Calculated properties

Compound	System	Method	Remark	Lowest harmonic normal-mode frequency within the band [cm⁻¹]	ν̃_harm of the band's highest-wavenumber component [cm⁻¹]
low-cristobalite SiO₂(101) (single-silanol coverage: 4.9 nm⁻²)	band of the umbrella of CH3 bonded to In (2 modes per cell) at the reacting site after the step O-H* + InMe3 → O-InMe2* + CH4, 1.6 nm² cell	r2SCAN+rVV10	such values missed their lab check in r2SCAN+rVV10; the product may have lower forms	1186	1192
otherwise H-covered Si(110)	band of the bend of SiH bonded to Ge and two Si (2 modes per cell) at the reacting site after the step SiH2Cl2(g) → SiH2Cl* + Cl* (at two bonded surface atoms (bare Ge and bare Ge)), 1.3 nm² cell	r2SCAN+rVV10	the product may have lower forms	620	634